{"formula": "hexagonal La2O3", "sg": "P-3m1", "case": "vanadium (V, which isn't a vacancy) on La's site, charge 0, spin 1, about C3v symmetry, nucleus: La with 7 O at 2.34 to 2.73 Å, 3.39 Å from the atom with the most spin, mean of 3 alike", "xc": "HSE06 hybrid DFT", "remark": "hardly checked against measurements for such a metal; the isotropic part lacks core polarization", "smallest-magnitude principal value of the ¹³⁹La hyperfine tensor [MHz]": 11.4, "¹³⁹La A-tensor principal component (intermediate in magnitude) [MHz]": 12.1, "eigenvalue of the ¹³⁹La hyperfine interaction tensor with the largest absolute value [MHz]": 13.1}
{"formula": "ordered Hf0.5Zr0.5O2", "sg": "Pc, No. 7", "case": "defect pair of an aluminum dopant on a hafnium site and a lanthanum dopant on a zirconium site, polar orthorhombic phase, Hf and Zr in alternate (001) planes, charge -1, spin 1/2, about C1 symmetry, nucleus: La with 8 O at 2.32 to 2.75 Å, part of the defect, 2.5 Å from the atom with the most spin", "xc": "HSE06 hybrid DFT", "remark": "this charge is never the stable one; the isotropic part lacks core polarization", "smallest-magnitude principal value of the ¹³⁹La hyperfine tensor [MHz]": 23.4, "¹³⁹La A-tensor principal component (intermediate in magnitude) [MHz]": 23.8, "eigenvalue of the ¹³⁹La hyperfine interaction tensor with the largest absolute value [MHz]": 77.5}
{"formula": "baddeleyite-type HfO2", "case": "defect pair of a lanthanum dopant on a hafnium site and an yttrium dopant on a hafnium site, charge -1, spin 1/2, about C1 symmetry, nucleus: La with 7 O at 2.24 to 2.44 Å, part of the defect, 2.3 Å from the atom with the most spin", "xc": "HSE06 hybrid DFT", "remark": "this charge is never the stable one; the isotropic part lacks core polarization", "smallest-magnitude principal value of the ¹³⁹La hyperfine tensor [MHz]": 119, "¹³⁹La A-tensor principal component (intermediate in magnitude) [MHz]": 120, "eigenvalue of the ¹³⁹La hyperfine interaction tensor with the largest absolute value [MHz]": 280}